monoclinic HfO2 (P21/c), Sn on Hf's site next to interstitial O, charge +1, spin 1/2, about C1 symmetry
functional: HSE06 hybrid DFT
total hafnium spin population: -0.02 electrons
total oxygen spin population: 1.02 electrons
total tin spin population: 0.00 electrons